HSE06 on r²SCAN geometries predicts that an O atom (bonded to 2 In and 2 Zn at 1.99 to 2.34 Å) in amorphous phase of In-Ga-Zn-O with 5:1:6 cation stoichiometry (quenched structure 6, no defects) (remark: such values missed their lab check; a learned potential made the glass) has a quadrupole coupling C_Q of ¹⁷O of -2.12 MHz.
r²SCAN+rVV10 gives a shorted capacitor of polar (Pca21) Hf0.5Zr0.5O2 (001) between Si-ended CoSi2(001) electrodes (8 cation planes thick, ordered alloy, fluorite-type CoSi2 strained to fit the film, abrupt single-domain model, polarization counted from cubic fluorite, with 1/2 O removed and 1/2 F added for each outermost cation at its top interface, polarized toward the top interface, at the interface that the polarization points toward) (remark: not checked against measurements; the electrode is strained by up to 5.1%) an areal density of contacts from the film's Zr to the electrode's Si of 15.1 per nm², a shortest length of contacts from the film's Zr to the electrode's Si of 2.89 Å and a mean length of contacts from the film's Zr to the electrode's Si of 2.95 Å.
LAK on r²SCAN geometries predicts that an O atom (bonded to 2 In and 2 Zn; 3.15 Å from the defect) at an O vacancy holding one H (charge -1; as H on metal; the missing O was bonded to 3 In and 1 Zn; nearest metals In at 2.0 Å, In at 2.0 Å, Zn at 2.3 Å, In at 2.5 Å and In at 3.7 Å) in amorphous phase of In-Ga-Zn-O with 5:1:3 cation stoichiometry (remark: such values missed their lab check; a learned potential made the glass; it may ionize in a larger cell; metals trap two of the electrons, and in HSE06 such forms are almost never as stable as charge +1; the sign means little, as η is near 1) has a quadrupole coupling C_Q of ¹⁷O of -2.28 MHz.
DD-r²SCAN gives Ga on Sn's site next to Sb on Sn's site in rutile SnO2 (P42/mnm) (in its lowest form at each charge) (remark: not checked against measurements) a relaxation volume (charge +1, Fermi level at the valence band top) of -6.1 Å³ and a relaxation volume (charge +1, Fermi level at the conduction band bottom) of 2.5 Å³.